Computed values

Crystal & Symmetry & System & Method & Shear modulus G [GPa] & Young's modulus E [GPa] \\
\hline
TiReC2 & P6_3/mmc, No. 194 & - & DFT (r2SCAN) & 170 & 435 \\
Sc5HfTi2N8 & C2/m, No. 12 & - & DFT (r2SCAN) & 186 & 443 \\
BeCo2O4 & P6_3mc, No. 186 & - & r²SCAN+U+rVV10 & 152 & 379 \\
Zn2GeS4 & I-4 & - & DFT (r2SCAN) & 31 & 77 \\
Li2In4AlAs3Se4 & I-4m2, No. 119 & - & r²SCAN+rVV10 & 22 & 56 \\
Fe2VO5 & C2/c & - & r²SCAN+U & 90 & 235 \\
Ru4Si3 & I4/mmm, No. 139 & - & DFT (r2SCAN) & 129 & 336 \\
Cs2Te2S & Pnma, No. 62 & - & r²SCAN+rVV10 & 8.9 & 22.3 \\
NbO2I & Ama2, No. 40 & - & r²SCAN+rVV10 & 25 & 64 \\
Ag2ZnSiO4 & P2_1, No. 4 & - & DFT (r2SCAN) & 18 & 50 \\
SrGa2As2 & P6_3/mmc, No. 194 & - & DFT (r2SCAN) & 43 & 103 \\
KDy2CuO4 & P-3m1, No. 164 & - & r²SCAN+U & 41 & 109 \\
RuO2H & P21 & - & DFT (r2SCAN) & 98 & 256 \\
La2B8O15 & P2/c, No. 13 & - & DFT (r2SCAN) & 124 & 304 \\
GaGeSiP & R3m, No. 160 & - & DFT (r2SCAN) & 60 & 146 \\
IrAsSe & Pca2_1, No. 29 & no spin & r²SCAN+rVV10 & 112 & 276 \\
CoNi2Si6 & Immm & - & DFT (r2SCAN) & 90 & 231 \\
CsNa2Sn3Sb3 & P3m1, No. 156 & - & r²SCAN+rVV10 & 16 & 39 \\
Li2CuGe & F-43m, No. 216 & - & DFT (r2SCAN) & 48 & 116 \\
Mg8Ni3Mn2O13 & P1, No. 1 & - & r²SCAN+U & 115 & 282 \\
YNbN2 & R-3m & - & DFT (r2SCAN) & 150 & 374 \\
TaMo & Cmmm, No. 65 & - & DFT (r2SCAN) & 94 & 250 \\
W3Mo & Pm-3n, No. 223 & - & DFT (r2SCAN) & 136 & 356 \\
CuPtO2 & Pmna, No. 53 & - & r²SCAN+U & 49 & 134 \\
BaMgTe2O7 & Ama2, No. 40 & - & r²SCAN+rVV10 & 50 & 126 \\
SrLa2Nb2WO12 & C2/c, No. 15 & - & DFT (r2SCAN) & 33 & 90 \\
BeCl2 (beryllium dichloride) & I4_1/acd, No. 142 & - & r²SCAN+rVV10 & 12 & 28 \\
Na7Sr8Mg9 & P-3m1, No. 164 & - & DFT (r2SCAN) & 5 & 15 \\
Li2Ca3Mg4C6P5 & R3m & - & DFT (r2SCAN) & 54 & 131 \\
TiTaO3N & P2_12_12_1, No. 19 & - & DFT (r2SCAN) & 128 & 331 \\
Cu3Sn2Sb & P6_3/mmc, No. 194 & - & r²SCAN+rVV10 & 36 & 96 \\
LiHf2N3 & Immm, No. 71 & - & DFT (r2SCAN) & 139.6 & 340 \\